DFT results

formula & space group & case & method & remark & result & lab value \\
\hline
monoclinic Sn$_{4}$O$_{9}$P$_{2}$ & P2$_{1}$/c, No. 14 & - & r2SCAN & - & formation energy -1.9 eV/atom & - \\
monoclinic PdSeO$_{3}$ & P2$_{1}$/m, No. 11 & native palladium interstitial & r²SCAN+rVV10 with HSE06 band edges & - & unpaired electrons (charge +2) 0.00; unpaired electrons (charge +1) 1; unpaired electrons (charge 0) 0.00; unpaired electrons (charge -1) 1 & - \\
ZrRhBi & F-43m & (110) surface, ending in ZrRhBi over ZrRhBi & r2SCAN & - & filled surface states above valence top 0.14 eV; empty surface states below conduction bottom 0.71 eV; tensile surface stress averaged over directions 1.6 N/m & - \\
tetragonal Mo$_{5}$B$_{2}$P & I4/mcm, No. 140 & (110) surface, terminated by half a layer of Mo, with Mo$_{2}$P$_{2}$ beneath & r2SCAN & - & work function 4.2 eV & - \\
cubic SnSrF$_{6}$ & Fm-3m, No. 225 & antimony dopant on a tin site & r²SCAN with HSE06 band edges & - & zero phonon line (hole capture at charge 0) 5.56 eV; relaxation energy (hole capture at charge 0) 1.96 eV; mean phonon energy (hole capture at charge 0) 68 meV; lower bound on the Huang Rhys factor (hole capture at charge 0) 28.7; classical barrier to nonradiative capture (hole capture at charge 0) 1.65 eV; emission peak if radiative (hole capture at charge 0) 3.60 eV & - \\
AlAs & - & hydrogen in an interstitial position adjacent to a beryllium dopant on an aluminum site & r2SCAN & Be_Al–H_i(-2) is lower with its parts further apart & transition level above valence band (0/-2) 1.48 eV & - \\
monoclinic ZrS$_{3}$ & P2$_{1}$/m, No. 11 & (101) surface, S-terminated, with S and ZrS beneath, from the bulk band edges & HSE06 & - & ionization potential 6.4 eV & - \\
rhombohedral ZrS$_{2}$ & R-3m, No. 166 & - & r²SCAN+rVV10 & - & exfoliation energy 15.9 meV/Å²; exfoliation energy 62 meV/atom; exfoliation energy from a better stacking 17.9 meV/Å²; layer ionisation energy 6.80 eV & - \\
tetragonal Cu$_{2}$O & I4$_{1}$/amd, No. 141 & (101) surface, Cu-terminated, with Cu and O beneath & r2SCAN & - & filled surface states above valence top 0.16 eV; tensile surface stress averaged over directions -2.8 N/m & - \\
GeO2 & - & P migration by the interstitial mechanism, rutile, charge +5 & RPA+ on HSE06's orbitals & r2SCAN's barrier changed by +0.40 eV from the smaller supercell to the larger, so it may not be converged in the cell's size; r2SCAN's value in the smaller cell, where this and the later corrections are taken, differs from the larger cell's by 0.40 eV; this method missed its lab check & migration barrier (along [0 0 1]) 1.73 eV & - \\
MnGeO4 & Cmmm & (010) surface, ending in O over MnGeO2 & r²SCAN+U & - & filled surface states above valence top 0.56 eV; tensile surface stress averaged over directions 1.9 N/m & - \\
orthorhombic IrErSi & Pnma, No. 62 & (101) surface, Er$_{2}$Si-terminated, with Ir beneath & r2SCAN & - & outer atoms move out from slab middle (Er) -0.01 Å; outer atoms move out from slab middle (Si) -0.11 Å & - \\
hexagonal YSi$_{2}$ & - & isolated Al solute atom & r2SCAN & it replaces Si & heat of solution at saturation -0.15 eV; change of volume 4.1 Å³ per solute atom; strongest binding with a neighbouring vacancy -0.23 eV & - \\
orthorhombic MgCaSi & Pnma, No. 62 & aluminum dopant on a magnesium site & HSE06 & - & transition level above valence band (+1/0) 0.28 eV; transition level below conduction band (+1/0) 0.01 eV & - \\
orthorhombic TiY$_{2}$O$_{5}$ & - & oxygen vacancy defect, Wyckoff 4c, x = 0.27, y = 0.25, z = 0.38 & DD-RSH-CAM & further charges may be stable & transition level above valence band (+2/+1) 4.66 eV; transition level below conduction band (+2/+1) 2.25 eV; transition level above valence band (+1/0) 4.85 eV; transition level below conduction band (+1/0) 2.06 eV & - \\
tetragonal CdP$_{2}$ & I4$_{1}$22, No. 98 & hydrogen in an interstitial position, at the chemical potential limit most favorable to the defect & r²SCAN with HSE06 band edges & further charges may be stable & formation energy with Fermi level at valence band top (charge +1) 0.50 eV; formation energy with Fermi level at valence band top (charge -1) 3.19 eV & - \\
monoclinic Bi$_{2}$La$_{6}$Sb$_{3}$Se & C2/m, No. 12 & (001) surface, terminated by half a layer of Se, with La beneath & r²SCAN+rVV10 & - & tensile surface stress averaged over directions -0.4 N/m & - \\
HfNi2Pt & P4/mmm & (001) surface, ending in 2 Ni over HfPt and, on the other side, ending in HfPt over 2 Ni & r2SCAN & - & mean surface energy 2.44 J/m²; mean tensile surface stress averaged over directions 2.6 N/m & - \\
La3CuGeS7 & P63 & La on Cu's site & r²SCAN with HSE06 band edges & - & unpaired electrons (charge +2) 0.00; unpaired electrons (charge +1) 1 & - \\
triclinic TiCuF$_{6}$ & P-1, No. 2 & (010) surface, F-terminated, with 2 F beneath, from the bulk band edges & HSE06 & - & electron affinity 5.6 eV & - \\
monoclinic AgRb$_{2}$As$_{3}$Se$_{6}$ & P2$_{1}$/c, No. 14 & arsenic antisite on the silver site & DD-RSH-CAM & further charges may be stable & transition level above valence band (+2/0) 1.05 eV; transition level below conduction band (+2/0) 1.58 eV & - \\
Li3P7 & P212121 & O on P's site, site 4a at 0.03 0.93 0.23 & r²SCAN with HSE06 band edges & - & emission width at 300 K (electron capture at charge 0) 0.42 eV & - \\
ZnSe & R3m & (11-20) surface, ending in ZnSe over ZnSe, from the bulk band edges & r2SCAN & - & ionization potential 5.9 eV & ZnSe (F-43m): ionisation energy 6.82 eV (vacuum-cleaved surface) \\
FeNbSb half-Heusler & - & antimony vacancy defect & r²SCAN with HSE06 band edges & - & unpaired electrons (charge 0) 1 & - \\
tetragonal Co$_{2}$SrGe$_{2}$ & I4/mmm, No. 139 & isolated Cr solute atom & r2SCAN & it replaces Co; with a chemical potential of -0.05 eV for the replaced atom & heat of solution from its element 0.47 eV & - \\
hexagonal PdNiP & P-62m, No. 189 & - & r2SCAN & - & computed band gap 0.0 eV & - \\
orthorhombic Ta$_{2}$SrBaO$_{7}$ & Immm, No. 71 & (001) surface, Ba-terminated, with 2 O beneath, from the bulk band edges & HSE06 & - & electron affinity 1.4 eV & - \\
orthorhombic P$_{4}$ON$_{6}$ & Pnnm, No. 58 & sulfur dopant on a nitrogen site, Wyckoff site 8h, x = 0.18, y = 0.88, z = 0.3 & r²SCAN with HSE06 band edges & further charges may be stable & transition level above valence band (+1/-1) 3.24 eV; transition level below conduction band (+1/-1) 2.78 eV & - \\
rhombohedral NbSr$_{3}$NaO$_{6}$ & R-3c, No. 167 & (01-12) surface, terminated by half a layer of NaSr, with O beneath, from the bulk band edges & HSE06 & - & electron affinity -1.1 eV & - \\
SrGa2 & P6/mmm & (10-10) surface, ending in half a plane of Sr over Ga & r2SCAN & - & outer atoms move out from slab middle (Sr) -0.09 Å & - \\
monoclinic CdCu$_{2}$SiSe$_{3}$S & Cm, No. 8 & (010) surface, Cu-terminated, with Se beneath, from the bulk band edges & r2SCAN & - & ionization potential 5.4 eV & - \\
ZnTe & F-43m & Hf on Zn's site & DD-RSH-CAM & - & emission width at 300 K (electron capture at charge +2) 0.22 eV & - \\